Simulation summary

isolated neutral Zn–Rh atom pair, lowest-energy electronic solution found, vs. two non-interacting atoms | scalar-relativistic Hartree-Fock (remark: not checked against measurements) | interaction potential at an internuclear distance of 0.7 Å 601.0 eV | interaction potential at an internuclear distance of 0.8 Å 357.6 eV | interaction potential at an internuclear distance of 0.9 Å 222.9 eV | interaction potential at an internuclear distance of 1 Å 141.7 eV | interaction potential at an internuclear distance of 1.1 Å 91.03 eV | interaction potential at an internuclear distance of 1.2 Å 59.35 eV
gallium zinc oxide (amorphous, 1 Ga per 5 Zn), O atom (bonded to 4 Zn; to 3 Zn without the defect; 2.80 Å from the defect) at interstitial H (charge -1; as H on metal; nearest metals Zn at 1.6 Å, Zn at 1.7 Å, Zn at 3.2 Å, Zn at 3.2 Å and Zn at 3.2 Å) | HSE06 on r2SCAN geometries (remark: such values missed their lab check; a learned potential made the glass; usually not the lowest form at this charge) | ¹⁷O C_Q 4.08 MHz
freestanding HfO2 membrane with (101) faces and 5 cation layers, derived from the tetragonal P42/nmc polymorph, 3 adsorbed HCl per face per 45 Å² surface unit cell, indices based on a 3.6 × 3.6 × 5.2 Å unit cell | one-shot HSE06 on r2SCAN+rVV10 orbitals and geometries (remark: not checked against measurements; it may have no barrier to the lower form; only metastable) | surface energy γ (mean of both faces, relative to the crystal and free HCl at 0 K) 0.02 J m⁻² | relative energy (references: bulk monoclinic P21/c and free HCl, 0 K) 160.2 meV per cation | adsorption energy per HCl relative to the bare film (negative if favorable) -1.103 eV
bilayer of α-In2Se3-type In2S3 (fourfold side down) in AbBcA CbBaC stacking, atomic planes listed from the bottom, A/B/C for anions and a/b/c for cations | DFT (LDA) (remark: not checked against measurements; rough, as the gap is nearly or fully closed; a layer's own planes slip at some shifts, so it may keep its form only by symmetry) | E_VBM − E_vac (top side) -7.170 eV | conduction band edge Ec relative to the vacuum level on the upper side -7.210 eV
organosilicate glass (SiCOH) with one methyl group to three Si (modelled as Si30C10O55H30), one H2 molecule, at one cell's bottleneck, centred 2.01 Å from the nearest atom of the undisturbed glass, closest contact H to H 2.19 Å | rev-vdW-DF2 on r2SCAN+rVV10 geometries (remark: not checked against measurements; the glass is a bond-switching model) | activation energy of permeability (peak of the lowest-barrier path across the glass, gas-phase reference) 0.03 eV | energy barrier for diffusion along the easiest path through the glass (highest point minus lowest-energy site) 0.16 eV
clean molybdenum (110) surface, reaction HfCp(OMe)3 → Hf(C5H5)(OMe)2* + OMe* (HfCp(OMe)3 = (cyclopentadienyl)trimethoxohafnium), surface cell area 1.12 nm² | rev-vdW-DF2//r2SCAN+rVV10 (remark: r2SCAN+rVV10 missed its lab check on barriers) | activation energy from the adsorbed state 0.51 eV | apparent barrier (transition state vs. separated reactants) -2.39 eV
Ge (Fd-3m, cubic), [111] tensile test at a constant confining pressure of 4 GPa, other stresses relaxed, stress and strain measured from the hydrostatically compressed state | DFT-r2SCAN | minimum Ge–Ge distance at maximum stress among atoms that are neighbors in the unstrained crystal 2.46 Å | longest Ge–Ge bond length at peak stress (bonds as defined in the unstrained crystal) 2.82 Å
(Y, Nb) co-doped monoclinic ZrO2 (P21/c) with 12.5% Y and 12.5% Nb on the cation sites, zero pressure, one Zr24Y4Nb4O64 SQS | DFT-PBEsol (remark: not checked against measurements) | theoretical energy band gap (counting any defect levels) 2.88 eV
an α-In2Se3-type monolayer of In2Se3, uniform polarization reversal at fixed lattice, starting with the fourfold metal below and sixfold above, s is the path length over all atoms | r2SCAN+rVV10 (remark: not checked against measurements) | height of the middle anion above the metals' mean at s = 0.27 Å 0.41 Å | height of the middle anion above the metals' mean at s = 0.55 Å 0.39 Å | height of the middle anion above the metals' mean at s = 0.83 Å 0.36 Å | height of the middle anion above the metals' mean at s = 1.12 Å 0.31 Å | height of the middle anion above the metals' mean at s = 1.41 Å 0.26 Å | height of the middle anion above the metals' mean at s = 1.69 Å 0.19 Å
zb-Al0.67Sc0.33N:Mg,Hf with Mg on 2.08% and Hf on 2.08% of cation sites, zero pressure, one Al30Sc16HfMgN48 SQS | DFT (LDA) (remark: not checked against measurements) | ΔE relative to wurtzite 117.4 meV per formula unit
N2 adsorbed on TiN(100) exposing both N and Ti atoms | RPBE//rev-vdW-DF2 (remark: the same calculation in rev-vdW-DF2 missed its lab check) | E_ads (negative if bound) -0.09 eV | formation energy w.r.t. NH3(g) + H2(g) 1.52 eV
a-In–Ga–Zn–O with cation ratio In:Ga:Zn = 2:1:3, In atom (bonded to 5 O; 3.60 Å from the defect) at an O vacancy holding one H (charge +1; as H on metal; the missing O was bonded to 1 In, 2 Ga and 1 Zn; nearest metals Ga at 1.8 Å, Zn at 2.0 Å, Ga at 2.3 Å, In at 2.6 Å and In at 3.3 Å) | DFT-r2SCAN (remark: not checked against measurements; a learned potential made the glass; without the cell's charged background, about 0.2 eV higher per unit of positive charge; with the core hole its sign may differ) | In 1s XPS binding energy shift (initial-state approximation) referenced to the mean of all In sites in the defect-free film 0.18 eV | In 1s binding energy shift in the initial-state approximation, relative to the same atom without the defect -0.14 eV